formula & system & method & remark & result \\
\hline
underdense amorphous InGaZnO₄ of density 5.24 g/cm³ & O atom (bonded to 2 In and 2 Zn; 3.92 Å from the defect) at interstitial H (charge +1; as a hydroxyl; nearest metals In at 2.4 Å, In at 2.6 Å, Ga at 2.9 Å, Ga at 3.0 Å and Zn at 3.2 Å) & LAK on r2SCAN geometries & such values missed their lab check; a learned potential made the glass & quadrupole coupling C_Q of ¹⁷O 1.40 MHz \\
In-Ga-Zn oxide (amorphous, 4:2:3 metal atomic ratio) & O atom (neighbours In at 2.07 Å (which has 5 O), In at 2.09 Å (4 O), In at 2.20 Å (6 O); 2.55 Å from the defect) at an O vacancy holding one H (charge +1; as H on metal; the missing O was bonded to 3 In; nearest metals In at 2.1 Å, In at 2.2 Å, In at 2.4 Å, In at 3.1 Å and In at 3.2 Å) & LAK on r2SCAN geometries & such values missed their lab check; a learned potential made the glass & quadrupole coupling C_Q of ¹⁷O 5.92 MHz; field-gradient asymmetry η 0.70 \\
In-Ga-Zn oxide (amorphous, 4:1:1 metal atomic ratio) & O atom (bonded to 2 In and 1 Ga at 1.90 to 2.09 Å), undefected host, quenched structure no. 3 & r2SCAN & such values missed their lab check; a learned potential made the glass & quadrupole coupling C_Q of ¹⁷O 4.75 MHz; field-gradient asymmetry η 0.55 \\
amorphous InZnO_x (In/Zn = 1/1) & O atom (bonded to 3 In and 1 Zn; 3.20 Å from the defect) at interstitial H (charge +1; as a hydroxyl; nearest metals In at 2.3 Å, Zn at 2.5 Å, In at 2.6 Å, In at 2.6 Å and In at 2.9 Å) & r2SCAN & such values missed their lab check; a learned potential made the glass & quadrupole coupling C_Q of ¹⁷O 2.49 MHz; field-gradient asymmetry η 0.82 \\
amorphous In-Ga-Zn oxide (In:Ga:Zn = 2:2:1) & O atom (bonded to 2 In and 1 Ga; 3.37 Å from the defect) at interstitial H (charge +1; as a hydroxyl; nearest metals In at 2.4 Å, In at 2.6 Å, Ga at 2.7 Å, In at 3.1 Å and In at 3.3 Å) & r2SCAN & such values missed their lab check; a learned potential made the glass; includes a lasting rearrangement of the glass & quadrupole coupling C_Q of ¹⁷O 5.23 MHz; field-gradient asymmetry η 0.31 \\
In-Ga-Zn oxide (amorphous, 1:4:1 metal atomic ratio) & O atom (bonded to 3 Ga; 2.95 Å from the defect) at an O vacancy holding one H (charge -1; as H on metal; the missing O was bonded to 3 Ga; nearest metals Ga at 1.8 Å, Ga at 2.0 Å, Ga at 2.3 Å, In at 2.8 Å and Ga at 2.9 Å) & LAK on r2SCAN geometries & such values missed their lab check; a learned potential made the glass; metals trap two of the electrons, and in HSE06 such forms are almost never as stable as charge +1; includes a lasting rearrangement of the glass & quadrupole coupling C_Q of ¹⁷O 5.44 MHz \\
In-Ga-Zn oxide (amorphous, 1:1:4 metal atomic ratio) & O atom (bonded to 3 In and 2 Zn; to 3 In and 1 Zn without the defect; 3.17 Å from the defect) at an O vacancy holding one H (charge -1; as H on metal; the missing O was bonded to 1 In and 2 Zn; nearest metals Zn at 1.9 Å, Zn at 1.9 Å, In at 2.5 Å, Zn at 3.0 Å and Ga at 3.1 Å) & LAK on r2SCAN geometries & such values missed their lab check; a learned potential made the glass; metals trap two of the electrons, and in HSE06 such forms are almost never as stable as charge +1; includes a lasting rearrangement of the glass & quadrupole coupling C_Q of ¹⁷O -1.07 MHz \\
amorphous In-Ga-Zn oxide (In:Ga:Zn = 1:1:2) & O atom (bonded to 1 In, 1 Ga and 1 Zn; 1.81 Å from the defect) at interstitial H (charge +1; as a hydroxyl; nearest metals Ga at 2.4 Å, Ga at 2.6 Å, In at 2.8 Å, Zn at 3.1 Å and In at 3.3 Å) & r2SCAN & such values missed their lab check; a learned potential made the glass; the sign means little, as η is near 1 & quadrupole coupling C_Q of ¹⁷O 3.70 MHz; field-gradient asymmetry η 0.95 \\
amorphous InZnO_x (In/Zn = 1/3) & O atom (bonded to 3 In and 1 Zn at 2.07 to 2.18 Å), undefected host, quenched structure no. 4 & r2SCAN & such values missed their lab check; a learned potential made the glass & quadrupole coupling C_Q of ¹⁷O 3.19 MHz; field-gradient asymmetry η 0.30 \\